Simulation summary

- VPt4(110) (I4/m, tetragonal), 4.3 Å thick layer: AM05 work function 5.16 eV
- rhombohedral LaNiO3(11-20), 8.1 Å thick layer: PBEsol (remark: doubtful) work function 5.47 eV
- SrPd2InSn, (100) slab, roughly 9 angstroms thick, using the ordered phase's crystallographic axes: PBEsol work function 3.83 eV
- BaAu(100) (Pnma, orthorhombic), 8.3 Å thick layer: PBEsol work function 2.05 eV